Ir$_5$CoAl$_4$, thin film exposing the (110) face, about 8 Å thick, with rhodium in place of the outermost cobalt | DFT-PBEsol | computed band gap E$_g$: 0.00 eV
Sc4Co2Cu in R-3m, (10-11) surface, 11.2 Å film | DFT-HSE06 | computed band gap E$_g$: 0.00 eV
HgZnSe2, (100) film, about 11 Å thick ({10-10} on the underlying hexagonal axes), with S for the outermost Se | DFT-HSE06 | computed band gap E$_g$: 1.86 eV
tetragonal Cs$_2$OsCl$_5$Br (100) surface in I4mm, film thickness 14.6 Å | HSE12s | computed band gap E$_g$: 1.63 eV